First-principles data

According to DD-PBE0 on HSE06 geometries, O at the N position adjacent to Mn at the Ga position in wurtzite gallium nitride (#186) (charge 0, spin 5/2, about Cs symmetry, nucleus: Ga with 4 N at 1.90 to 1.96 Å, 3.2 Å from the atom with the most spin) (remark: the isotropic part lacks core polarization) has an A<sub>iso</sub>(⁶⁹Ga) of 8.99 MHz and a dipolar hyperfine coupling T(⁶⁹Ga) (A∥ = A<sub>iso</sub> + 2T) of 0.70 MHz.